Computed values

r2SCAN meta-GGA run on TaN (P-6m2), structure type WC, tensile axis ∥ [2-1-10], other σij = 0 finished: bond distance r_Ta–N (bond with the largest elongation, ε_tensile = 27.5%) = 2.445 Å